DFT results

According to r²SCAN, interstitial He diffusion in palladium silicide [P-62m, hexagonal] (highest saddle point along the three-dimensional migration path, He adjacent to 4 Pd and 1 Si) has a d_min(He-Pd) of 1.94 Å, a d_min(He-Si) of 2.22 Å, a separation of the helium atom from the closest ideal He-neighboring palladium lattice site of 1.64 Å and a He jump distance of 3.53 Å.